First-principles data

NiNpF6 [Fm-3m] was studied in r²SCAN+U, where its shortest Ni–F distance equals 1.99 Å and its shortest Np–F distance equals 2.17 Å.

Ca2Fe3Al9 [C2/c, No. 15] was studied in r²SCAN, where its shortest Fe–Al distance equals 2.54 Å and its shortest Ca–Al distance equals 3.04 Å.

Within r²SCAN, AuGe [P63/mmc, No. 194] is found to have a shortest Au–Ge distance of 2.71 Å.

TiNbNiAu [P4mm, No. 99] was studied in r²SCAN, where its shortest Nb–Ni distance equals 2.59 Å and its shortest Ti–Au distance equals 2.71 Å.

Within r²SCAN, BaAu2 [P6/mmm, No. 191] is found to have a closest Au–Au contact distance of 2.79 Å and a shortest Ba–Au distance of 3.49 Å.

Within r²SCAN+rVV10, HgZnTe2 [Pna21] is found to have a shortest Zn–Te distance of 2.63 Å and a shortest Hg–Te distance of 2.82 Å.

Within r²SCAN+rVV10, C18H11BF2N2O2 [P21, No. 4] is found to have a shortest C–H distance of 1.08 Å, a shortest C–O distance of 1.31 Å, a shortest C–N distance of 1.35 Å, a shortest B–F distance of 1.38 Å and a closest C–C contact distance of 1.38 Å.

Within r²SCAN, CaFeIrC2 [Cm, No. 8] is found to have a shortest Fe–C distance of 1.88 Å, a shortest Ir–C distance of 2.00 Å and a shortest Ca–C distance of 2.74 Å.

Within r²SCAN, Ti4Pd2Zn [R-3m, No. 166] is found to have a shortest Ti–Pd distance of 2.67 Å, a closest Ti–Ti contact distance of 2.70 Å and a shortest Pd–Zn distance of 2.72 Å.

Within r²SCAN, V3IrPt2 [P4/mmm, No. 123] is found to have a shortest V–Ir distance of 2.65 Å and a shortest V–Pt distance of 2.71 Å.

Within r²SCAN+rVV10, AuAl5Te8 [P-42m, No. 111] is found to have a shortest Al–Te distance of 2.60 Å and a shortest Au–Te distance of 2.73 Å.

Ti4VGa3 [I4/mmm, No. 139] was studied in r²SCAN, where its shortest Ti–Ga distance equals 2.68 Å and its shortest Ti–V distance equals 2.69 Å.

Within r²SCAN, Li2MgGeCl6 [R3, No. 146] is found to have a shortest Mg–Cl distance of 2.49 Å, a shortest Li–Cl distance of 2.50 Å and a shortest Ge–Cl distance of 2.62 Å.

BeFeGe2O6 [C2/c, No. 15] was studied in r²SCAN+U, where its shortest Be–O distance equals 1.62 Å, its shortest Ge–O distance equals 1.72 Å and its shortest Fe–O distance equals 2.07 Å.

Ba2Sr6IrPt [Fm-3m, No. 225] was studied in r²SCAN, where its shortest Sr–Ir distance equals 2.99 Å, its shortest Sr–Pt distance equals 3.06 Å and its shortest Ba–Sr distance equals 4.28 Å.

Within r²SCAN, La12Al7Si [I4/mcm, No. 140] is found to have a closest Al–Al contact distance of 2.76 Å, a shortest La–Si distance of 3.10 Å, a closest La–La contact distance of 3.16 Å and a shortest La–Al distance of 3.21 Å.

Within r²SCAN, Li7AuN2 [Cmmm, No. 65] is found to have a shortest Li–N distance of 1.92 Å and a shortest Li–Au distance of 2.79 Å.

Tl(HF)2(AsF6) [C2/m, No. 12] was studied in r²SCAN, where its shortest H–F distance equals 0.95 Å, its shortest As–F distance equals 1.74 Å and its shortest Tl–F distance equals 2.91 Å.

Mg3Ag [P63/mmc, No. 194] was studied in r²SCAN, where its shortest Mg–Ag distance equals 2.98 Å.

CsLiScBr5 [C2/c, No. 15] was studied in r²SCAN+rVV10, where its shortest Li–Br distance equals 2.50 Å, its shortest Sc–Br distance equals 2.64 Å and its shortest Cs–Br distance equals 3.47 Å.

BaRhCuSb2 [P4/nmm] was studied in r²SCAN, where its shortest Rh–Sb distance equals 2.67 Å, its shortest Cu–Sb distance equals 2.70 Å and its shortest Ba–Rh distance equals 3.52 Å.

Rb3NpF6 [P21/c, No. 14] was studied in r²SCAN, where its shortest Np–F distance equals 2.30 Å and its shortest Rb–F distance equals 2.71 Å.

Within r²SCAN, Hf2ZrGeO8 [I-42m] is found to have a shortest Ge–O distance of 1.77 Å, a shortest Hf–O distance of 2.03 Å and a shortest Zr–O distance of 2.18 Å.

Within r²SCAN, LaAg3Ga [Cm, No. 8] is found to have a shortest Ag–Ga distance of 2.53 Å and a shortest La–Ag distance of 3.20 Å.